Calculated properties

GFN1-xTB (tight binding) run on Ga₂Al₄AsP₅ in P1 finished: enthalpy of mixing ΔH_mix from the R3 end members Ga₆AsP₅ and Al₆AsP₅ = -40.45 meV atom⁻¹